Computed values

InGa3N2As2 in #6, neutral antisite In on the As sublattice (next to 3 Ga and 1 In), 32-atom supercell, referenced to the pure elements by DFT-r2SCAN → energy of formation 2.37 eV
In4Ga2AlAs7 in #160, neutral antisite Al on the Ga sublattice (site 1 of 2), 56-atom supercell, referenced to the pure elements by PET-MAD-S 1.6 (machine-learned potential) → energy of formation -0.35 eV
Ru2Ir9Ni in #123, neutral Ni vacancy, 48-atom supercell, referenced to the pure elements by MS-PBEl (remark: doubtful: it includes the strain energy of another functional's geometry) → energy of formation 2.02 eV
AgAl5 in #123, neutral H interstitial, 24-atom simulation cell, Al-rich chemical potentials by DFT (LDA) (remark: doubtful: it includes the strain energy of another functional's geometry) → energy of formation 0.35 eV
ZrNb2N3 in #187, neutral N vacancy (site 2 of 3), 48-atom supercell, referenced to the pure elements by r2SCAN+rVV10 → energy of formation 3.41 eV
LaY2AlC in #123, neutral La vacancy, 40-atom supercell, referenced to the pure elements by PET-OMat-S (machine-learned potential) → energy of formation 2.86 eV
Ti2SbTe2 in #166, neutral interstitial Te, 35-atom supercell, referenced to the pure elements by vdW-DF-C09 (remark: doubtful: it includes the strain energy of another functional's geometry) → energy of formation 1.73 eV
MgCdZn2O4 in #82, neutral antisite Zn on the Cd sublattice, 32-atom supercell, referenced to the pure elements by DFT-HSE06 → energy of formation -0.98 eV
Sc2Pt4AlGe in Amm2, neutral Al-on-Pt antisite (next to 2 Al, 1 Ge, 4 Pt and 4 Sc), 24-atom cell, from the pure elements by DFT-r2SCAN → energy of formation 1.08 eV
Zr4C2SbAs in #187, neutral Zr vacancy (site 2 of 2), 32-atom supercell, referenced to the pure elements by MS0 (remark: doubtful: it includes the strain energy of another functional's geometry) → energy of formation 4.21 eV
Ga7As5Sb2 in #44, neutral antisite Sb on the As sublattice (site 3 of 3), 28-atom supercell, referenced to the pure elements by r2SCAN+D3(BJ)-ATM → energy of formation 0.55 eV
In4GaP2Sb3 in #1, neutral P vacancy (next to 4 In), 30-atom supercell, referenced to the pure elements by DFT-PBEsol → energy of formation 2.06 eV
InGa2Al2N5 in #107, neutral antisite Al on the Ga sublattice (6-fold site), 50-atom supercell, referenced to the pure elements by DFT-r2SCAN → energy of formation -2.51 eV
MgRh2In in #123, neutral antisite In on the Mg sublattice, 32-atom supercell, referenced to the pure elements by DFT-HSE06 (remark: doubtful: it includes the strain energy of another functional's geometry) → energy of formation -0.09 eV
Fe2RhPd in P4/mmm, neutral Pd vacancy, 32-atom cell, from the pure elements by DFT-HSE06 (remark: doubtful: it includes the strain energy of another functional's geometry) → energy of formation 2.21 eV
La2IrAu3Ga4 in #115, neutral Ga vacancy (site 1 of 3), 30-atom supercell, referenced to the pure elements by DFT-PBEsol → energy of formation 1.57 eV
Mg3Y2Si3N8 in Pm, neutral Mg vacancy (site 2 of 2), 32-atom cell, from the pure elements by PET-OMat-S (machine-learned potential) → energy of formation 4.68 eV
Au5Ag2Cu in #12, neutral interstitial Cu, 32-atom supercell, referenced to the pure elements by DFT-r2SCAN → energy of formation 1.66 eV
SrAu11Cu in #2, neutral Au vacancy (next to 8 Au and 2 Cu), 26-atom supercell, referenced to the pure elements by DFT-HSE06 (remark: doubtful: it includes the strain energy of another functional's geometry) → energy of formation 0.97 eV
HfSnS4 in P3m1, neutral S vacancy (site 4 of 8), 48-atom cell, from the pure elements by r2SCAN+D3(BJ) → energy of formation 2.12 eV
AgMnSe2 in #164, neutral antisite Mn on the Ag sublattice, 36-atom supercell, referenced to the pure elements by DFT-r2SCAN → energy of formation -1.37 eV
ScAl2B6 in #191, neutral B vacancy, 54-atom supercell, referenced to the pure elements by DFT-r2SCAN → energy of formation 2.58 eV
Y6Ge2Se3S in #2, neutral antisite S on the Ge sublattice, 36-atom supercell, referenced to the pure elements by DFT-PBEsol → energy of formation -2.24 eV
MoSn5 in #140, neutral antisite Mo on the Sn sublattice (9-fold site), 24-atom simulation cell, Mo-rich chemical potentials by DFT-PBEsol → energy of formation 2.12 eV